We ran rev-vdW-DF2 on the reaction Ni(dmap)* → Ni* + dmap* on Ni/Si-terminated NiSi(111) (dmap: 1-dimethylamino-2-propoxide) and found that its r(Ni···N) of the scissile bond in the transition structure is 2.90 Å, its TS imaginary mode frequency with a frozen slab (absolute value) is 60 1/cm, its Q_ads^TS (Bader, net) is -1.06 e and its ZPVE correction to the forward barrier height is -0.04 eV.